formula; system; theory; remark; result
surface reaction Ru(cyclo[C(CHCH3)CHCHCHCH])_ads → Ru_ads + cyclo[C(CHCH3)CHCHCHCH]_ads on Ru(0001); -; rev-vdW-DF2; this method puts whole depositions too far uphill; energy change of the surface reaction, each species adsorbed on its own -0.47 eV
bare Mo(110); "reaction [S]* + MoO2Cl2 → Cl* + [S]MoO2Cl* at a full inhibitor layer of hexanethiol (bound by HexSH → C6H13* + S* + ½ H2; 2.6 per nm²), 1.54 nm² cell"; optB88-vdW//r2SCAN+rVV10; not checked against measurements; "reaction energy from the separated reactants to the adsorbed products -2.01 eV; reaction energy from the separated reactants to the separated products 3.52 eV"
reaction of Pt(CH3)* with H* to form Pt* and CH4* on Si-terminated PtSi(011) (cell with b < a < c); -; rev-vdW-DF2; this method puts whole depositions too far uphill; energy change of the surface reaction, each species adsorbed on its own 0.54 eV
bare W(110); "reaction MoOCl4 → MoOCl3* + Cl* at a full inhibitor layer of (dimethylamino)trimethylsilane (bound by SiMe3(NMe2) → SiC5H14N* + ½ H2; 2.0 per nm²), 1.48 nm² cell"; optB88-vdW//r2SCAN+rVV10; "not checked against measurements; other bonds change too; the inhibitors move aside, over an unknown barrier"; reaction energy from the separated reactants to the adsorbed products -4.25 eV